First-principles data

When As on the Al site (As_Al) in sapphire (Al2O3) (spin state with total moment 1 μB for defect charge -3 and 0 μB for defect charge -4, metastable form of the defect at charge -4) is calculated with HSE06 + one-dimensional multiphonon theory (remark: one charge is never the lowest (negative U); an unsure charge correction; the repulsion is overstated; depends on where the coupling is taken; such values missed their lab check badly, and real capture can be far faster), the electron capture cross section by direct multiphonon emission at 300 K for the defect in charge state -3 is 2.5e-24 cm², the electron capture cross section by direct multiphonon emission at 450 K for the defect in charge state -3 is 4.9e-23 cm², the C_n (300 K, direct multiphonon capture, defect charge q = -3 before capture) is 4.7e-17 cm³/s and the thermal activation energy of σ_n near 300 K, electron capture at q = -3 is 0.21 eV.
When aqueous-phase scission of the gallium–oxygen bond in Ga(OH)F(H2O)-OGa(OH)2(H2O) (a molecular model for Ga2O3) by HCl (3 extra explicit H2O, [preassociated etchant] = 1 M, via initial coordination of the entering group to the metal) is calculated with LC-ωPBE-D3(BJ)/SMD//B3LYP-D4 (remark: this method missed its lab check; the metal has fewer neighbors than in many solids, so may react far more easily than its film; the metal may hold too few waters; ωB97M-V's barriers on metals are below measured ones; forms with a further bridge, which can be much lower, were left out), the log10(k_Eyring/s⁻¹) per bond at 25 °C with 1 mol/L pre-associated etchant is 4.5.